Calculated properties

PBEsol run on AgCo2Ti2 (P4/mbm) (remark: without LO-TO splitting) finished: highest phonon wavenumber at q = 0 (without LO–TO splitting) = 309 cm⁻¹
PBEsol+D3 run on As2Ga3N (I-4m2) (remark: without LO-TO splitting) finished: highest phonon wavenumber at q = 0 (without LO–TO splitting) = 442 cm⁻¹
SevenNet-0+D3(BJ) (machine-learned potential) run on Bi2C2GaInO2 (P3m1) (remark: without LO-TO splitting) finished: highest phonon wavenumber at q = 0 (without LO–TO splitting) = 506 cm⁻¹
PET-MAD-S 1.6 (machine-learned potential) run on BiGaIn4P4 (R3m) (remark: without LO-TO splitting) finished: highest phonon wavenumber at q = 0 (without LO–TO splitting) = 354 cm⁻¹